crystal  symmetry  system  functional  remark  result
hexagonal ruthenium  P6$_3$/mmc  interstitial P, P at its preferred site, with 6 Ru in its coordination shell  DFT-r2SCAN  -  Bader charge of P 0.21 e; Bader volume of P 9.1 Å³
free-standing HfO$_2$ slab (parent phase: monoclinic P21/c, orientation: ($\bar{1}$01), cation layers: 3)  -  before adsorption  r2SCAN+rVV10  not checked against measurements; the film left that phase as it relaxed, and what it became depends on the search  excess stress per face along the cell's 5.18 Å edge (positive if tensile) -2.88 N/m; excess stress per face perpendicular to the cell's 5.18 Å edge (positive if tensile) 3.04 N/m; magnitude of the shear excess stress per face along the cell's 5.18 Å edge 0.06 N/m